r2SCAN+SOC gives YAu4 in C2/m a density of states within about 0.2 eV of the Fermi energy of 0.270 states/eV per atom.
PET-OMAD-S (machine-learned potential) gives Cd3 S2 Te3 Zn2(100) surface in Imm2 (8.6 Å thick layer) a surface energy γ of 0.28 J/m^2.
PBEsol predicts that Ca6Zn5Sn in Immm has a density of states within about 0.4 eV of the Fermi energy of 0.573 states/eV per atom.
r2SCAN predicts that the Ca_Si× defect (site 2 of 3) in Ca2 Pt3 Ru1 Si4 in P4̄m2 (40-atom host supercell) has a density of states within about 0.4 eV of the Fermi energy of 0.353 states/eV per atom.